Simulation summary

AlPtCoTi in Pmmm, orthorhombic
functional: revPBE
N(E) within ~0.2 eV of E_F: 0.661 states/eV per atom
average band velocity magnitude at E_F: 3.153 10⁵ m/s
spin polarization near the Fermi level: 32.56 %
maximum local spin moment: 1.159 μB